When KCrAs in P4/nmm is calculated with r2SCAN meta-GGA, the electronic DOS in a window of about ±0.2 eV centered on the Fermi energy is 0.667 states/eV per atom and the maximum local spin moment is 2.874 μ_B.